Formula & Case & Theory & net magnetization [μB/atom] & experimental value \\
\hline
pyrochlore Lu$_{2}$V$_{2}$O$_{7}$ & FM & WC & 0.18 & Lu2V2O7 (pyrochlore, Fd-3m): saturation moment per atom 0.169 μB (4.2 K) \\